Calculated properties

We ran HSE06 on r2SCAN+rVV10 geometries on a free-standing (011) slab of monoclinic (P21/c) ZrO₂ with 8 cation layers (surface substitution 3 O → 2 N, coverage 1 per 38 Å² on each side) (remark: not checked against measurements) and found that its IP − IP_bare (each from the bulk valence band edge and averaged over both faces) is -1.06 eV.
When a vacuum-separated HfO₂ (100) slab containing 6 cation planes and constructed from the non-centrosymmetric orthorhombic structure (space group Pca2_1) (polar axis [001], H₂O-covered surfaces (3 H₂O/25 Å² each)) is calculated with r2SCAN+rVV10 (remark: not checked against measurements; the bare film is only metastable; some molecules are loosely bound and turn easily; sensitive to the arrangement of H), the IP − IP_bare (each from the bulk valence band edge and averaged over both faces) is -1.62 eV.
When a free-standing (110) slab of zinc blende (F-43m) GaN, 10 cation layers thick (indexing cell 4.5 × 4.5 × 4.5 Å, surface cell 2×2, H₂O coverage per face: 3 per 57 Å²) is calculated with one-shot HSE06 on r2SCAN+rVV10 orbitals and geometries (remark: not checked against measurements; sensitive to the arrangement of H), the IP − IP_bare (each from the bulk valence band edge and averaged over both faces) is -0.24 eV.
When a theta-Al₂O₃ (001) slab model (space group C2/m, 6 cation layers, no substrate) (indexing cell 11.8 × 2.9 × 5.6 Å, surface cell 2×1, HF coverage per face: 3 per 34 Å²) is calculated with r2SCAN+rVV10 (remark: not checked against measurements; some molecules are loosely bound and turn easily; sensitive to the arrangement of H), the IP − IP_bare (each from the bulk valence band edge and averaged over both faces) is -1.62 eV.
When a slab model of the antipolar orthorhombic Pbca Hf₀.₅Zr₀.₅O₂ (100) surface (free-standing, 6 cation layers) (indices based on a 10.0 × 5.2 × 5.1 Å unit cell, layered Hf/Zr ordering, 3 adsorbed H₂O per face, 27 Å² surface cell) is calculated with HSE06 on r2SCAN+rVV10 geometries (remark: not checked against measurements; the bare film is only metastable; some molecules are loosely bound and turn easily; sensitive to the arrangement of H), the IP − IP_bare (each from the bulk valence band edge and averaged over both faces) is -1.27 eV.